First-principles data

An isolated sheet of orthorhombic AgHS (Aem2) (1 layer) was studied in r2SCAN+rVV10 (remark: doubtful: it includes the strain energy of another functional's geometry), where its E_form equals -0.11 eV atom⁻¹. Within DFT-PBEsol, a (11-20)-oriented rhombohedral PdNiCu2 surface (R-3m) (7.8 Å film) is found to have a specific surface energy of 2.01 J/m². Within DFT-PBEsol, hexagonal TaSnSe2 (P-6m2) is found to have a bulk modulus B_0 of 70 GPa. Within MACE-MPA-0 (machine-learned potential), a neutral C interstitial in PuH2 (Fm-3m) (24-atom cell, H-rich) (remark: not the ground state) is found to have a defect formation energy of 0.73 eV. Within r2SCAN+D3(BJ), a substitutional iodine impurity at the selenium site (ISe) (site 2 of 4) in trigonal HfZrSn2Se8 (P-3m1) (1 in 24) (remark: doubtful) is found to have a substitutional energy of 0.20 eV. Within DFT (LDA), a (010)-oriented orthorhombic W3Mo2 surface (Fmmm) (8.9 Å film) (remark: doubtful: it includes the strain energy of another functional's geometry) is found to have a specific surface energy of 3.49 J/m². Within r2SCAN+SOC, cubic MgTi3C (Pm-3m) is found to have a density of electronic states g(E) within roughly 0.4 eV on either side of the Fermi level of 0.573 states/eV per atom. a (101)-oriented tetragonal BaAl2Te4 surface (P4/nbm) (5.2 Å film) was studied in DFT-PBEsol, where its calculated band gap E_g equals 2.01 eV. A substitutional platinum impurity at the rhodium site (PtRh) in rhombohedral KRhTe2 (R-3m) (1 in 7) was studied in DFT (r2SCAN), where its substitutional energy equals 0.74 eV. Within AM05, trigonal Sr3Pt (P312) is found to have a density of electronic states g(E) within roughly 0.4 eV on either side of the Fermi level of 0.613 states/eV per atom. Within r2SCAN+D3(BJ), hexagonal V2AlN (P63/mmc) is found to have a density of electronic states g(E) within roughly 0.2 eV on either side of the Fermi level of 0.615 states/eV per atom. Within hybrid DFT (HSE06), YSc2InN4 (P2/m) is found to have a calculated widest gap in the density of states around E_F of 1.868 eV and a calculated energy gap between occupied and unoccupied states of 1.868 eV. Within HISS, a (010)-oriented monoclinic Cu2HfS3 surface (P21/m) (7.3 Å film) is found to have an IP of 6.21 eV. Within DFT (r2SCAN), a substitutional tantalum impurity at the iridium site (TaIr) in cubic NbIr3 (Pm-3m) (1 in 24) is found to have a substitutional energy of 0.66 eV. Within DFT (r2SCAN), Al substituting for Sn in Au7AgSn2Sb2 (C2/m) (1 in 8) is found to have a density of electronic states g(E) within roughly 0.4 eV on either side of the Fermi level of 0.350 states/eV per atom. Within DFT-PBEsol, orthorhombic AlInGe2O7 (Imma) is found to have an electron band mass of 0.23 m₀.